Calculations on the AlGaAs2 (001)/Ca5Si3 interface with DFT (r2SCAN) yield an interface energy of -0.99 J m-2. With DFT (r2SCAN), we obtain for ZrIr2 on 6H-SiC(000-1) an interface energy of 1.40 J m-2. Calculations on the BAs (110)/HfNi2Ga interface with DFT (r2SCAN) yield an interface energy of 0.89 J m-2. Calculations on HfSi2 on Si(001), with segregated Mg with DFT (r2SCAN) yield an interface energy of 1.20 J m-2. With DFT (r2SCAN), we obtain for the Ga2AsSb (110)/Ir2P interface an interface energy of 0.70 J m-2. With DFT (r2SCAN), we obtain for Zr2Ga on 3C-SiC(001) an interface energy of 1.40 J m-2. With DFT (r2SCAN), we obtain for the Si (100)/PdSi interface, with Pt segregation an interface energy of 0.66 J m-2. Calculations on the AlN (0001)/Zr5Ge3 interface with DFT (r2SCAN) yield an interface energy of 2.13 J m-2.